At the binary-encounter-Bethe (BEB) theory on G0W0 levels//ωB97X-D3(BJ) level, gaseous SnMe3(NMe2) (name: (dimethylamido)trimethyltin) (remark: this method missed its lab check) shows a peak total electron-impact ionisation cross-section of 22.9 Å².
At the binary-encounter-Bethe (BEB) theory on Hartree-Fock orbitals with an ωB97M-V threshold level, gaseous SiCl2(NEtMe) (name: dichloro(ethylmethylamido)silicon) (remark: this method missed its lab check) shows a peak total electron-impact ionisation cross-section of 18.8 Å².
At the binary-encounter-Bethe (BEB) theory on G0W0 levels//ωB97X-D3(BJ) level, gaseous BeMe (name: methylberyllium) (remark: this method missed its lab check) shows a peak total electron-impact ionisation cross-section of 5.72 Å².
At the binary-encounter-Bethe (BEB) theory on Hartree-Fock orbitals with an ωB97M-V threshold level, gaseous MoO2H(iPr-amd) (name: (N,N'-diisopropylacetamidinato)hydridodioxomolybdenum) (remark: not checked against measurements) shows a peak total electron-impact ionisation cross-section of 29.3 Å² and a peak position of the electron-impact ionization cross section of 82 eV.
According to binary-encounter-Bethe (BEB) theory on G0W0 levels//ωB97X-D3(BJ), gaseous Te(NMe2)(OH) (name: (dimethylamido)(hydroxo)tellurium) (remark: this method missed its lab check) has a peak total electron-impact ionisation cross-section of 15.8 Å².
According to binary-encounter-Bethe (BEB) theory on G0W0 levels//ωB97X-D3(BJ), gaseous CoOBr2 (name: dibromooxocobalt) (remark: not checked against measurements) has a peak total electron-impact ionisation cross-section of 12.4 Å² and a peak position of the electron-impact ionization cross section of 78 eV.
At the binary-encounter-Bethe (BEB) theory on Hartree-Fock orbitals with an ωB97M-V threshold level, gaseous SnMe3Et (name: ethyltrimethyltin) (remark: this method missed its lab check) shows a peak total electron-impact ionisation cross-section of 18.6 Å².
At the binary-encounter-Bethe (BEB) theory on G0W0 levels//ωB97X-D3(BJ) level, gaseous CoCl(NH2) (name: amidochlorocobalt) (remark: not checked against measurements) shows a peak total electron-impact ionisation cross-section of 9.65 Å² and a peak position of the electron-impact ionization cross section of 85 eV.
At the binary-encounter-Bethe (BEB) theory on G0W0 levels//ωB97X-D3(BJ) level, gaseous Mn(SiH3)(CO)4 (name: tetracarbonyl(silyl)manganese) (remark: not checked against measurements) shows a peak total electron-impact ionisation cross-section of 20.2 Å² and a peak position of the electron-impact ionization cross section of 86 eV.
According to binary-encounter-Bethe (BEB) theory on G0W0 levels//ωB97X-D3(BJ), gaseous Ta(NtBu)Br (name: bromo(tert-butylimido)tantalum) (remark: not checked against measurements; a ground state's spin is unsure; spin-contaminated) has a peak total electron-impact ionisation cross-section of 24.1 Å² and a peak position of the electron-impact ionization cross section of 66 eV.
At the binary-encounter-Bethe (BEB) theory on G0W0 levels//ωB97X-D3(BJ) level, gaseous SiCl2(NEt2) (name: dichloro(diethylamido)silicon) (remark: this method missed its lab check) shows a peak total electron-impact ionisation cross-section of 23.9 Å².
According to binary-encounter-Bethe (BEB) theory on Hartree-Fock orbitals with an ωB97M-V threshold, gaseous SiH2(AsH3) (name: (arsine)dihydridosilicon) (remark: this method missed its lab check) has a peak total electron-impact ionisation cross-section of 10.1 Å².
According to binary-encounter-Bethe (BEB) theory on G0W0 levels//ωB97X-D3(BJ), gaseous SeMe (name: methylselenium) (remark: this method missed its lab check) has a peak total electron-impact ionisation cross-section of 7.85 Å².
At the binary-encounter-Bethe (BEB) theory on Hartree-Fock orbitals with an ωB97M-V threshold level, gaseous Sn(MeCp)2 (name: bis(methylcyclopentadienyl)tin) (remark: this method missed its lab check) shows a peak total electron-impact ionisation cross-section of 31.7 Å².
At the binary-encounter-Bethe (BEB) theory on G0W0 levels//ωB97X-D3(BJ) level, gaseous AsH2Me (name: methylarsine) (remark: this method missed its lab check) shows a peak total electron-impact ionisation cross-section of 8.29 Å².
According to binary-encounter-Bethe (BEB) theory on Hartree-Fock orbitals with an ωB97M-V threshold, gaseous AlH2(NHMe) (name: dihydrido(methylamido)aluminium) (remark: this method missed its lab check) has a peak total electron-impact ionisation cross-section of 9.06 Å².
At the binary-encounter-Bethe (BEB) theory on Hartree-Fock orbitals with an ωB97M-V threshold level, gaseous SiCl3(OMe) (name: trichloro(methoxy)silane) (remark: this method missed its lab check) shows a peak total electron-impact ionisation cross-section of 15.0 Å².
At the binary-encounter-Bethe (BEB) theory on G0W0 levels//ωB97X-D3(BJ) level, gaseous Rh(acac)(chd) (name: (acetylacetonato)(1,3-cyclohexadiene)rhodium) (remark: not checked against measurements) shows a peak total electron-impact ionisation cross-section of 39.8 Å² and a peak position of the electron-impact ionization cross section of 74 eV.
At the binary-encounter-Bethe (BEB) theory on Hartree-Fock orbitals with an ωB97M-V threshold level, gaseous Si(NHSiMe3) (name: (trimethylsilylamido)silicon) (remark: this method missed its lab check) shows a peak total electron-impact ionisation cross-section of 17.8 Å².
According to binary-encounter-Bethe (BEB) theory on G0W0 levels//ωB97X-D3(BJ), gaseous GeMe3(acac) (name: (acetylacetonato)trimethylgermane) (remark: this method missed its lab check) has a peak total electron-impact ionisation cross-section of 29.4 Å².
According to binary-encounter-Bethe (BEB) theory on Hartree-Fock orbitals with an ωB97M-V threshold, gaseous V(iPr)Cl3 (name: trichloro(isopropyl)vanadium) (remark: not checked against measurements; its ionization threshold is unsure) has a peak total electron-impact ionisation cross-section of 19.3 Å² and a peak position of the electron-impact ionization cross section of 76 eV.
At the binary-encounter-Bethe (BEB) theory on G0W0 levels//ωB97X-D3(BJ) level, gaseous GaMeEt (name: ethyl(methyl)gallium) (remark: this method missed its lab check) shows a peak total electron-impact ionisation cross-section of 13.1 Å².
At the binary-encounter-Bethe (BEB) theory on Hartree-Fock orbitals with an ωB97M-V threshold level, gaseous Mg(OH)(dmap) (name: (1-dimethylamino-2-propoxo)(hydroxo)magnesium) (remark: this method missed its lab check) shows a peak total electron-impact ionisation cross-section of 20.3 Å².
At the binary-encounter-Bethe (BEB) theory on G0W0 levels//ωB97X-D3(BJ) level, gaseous InMe3(PH3) (name: trimethyl(phosphine)indium) (remark: this method missed its lab check) shows a peak total electron-impact ionisation cross-section of 20.2 Å².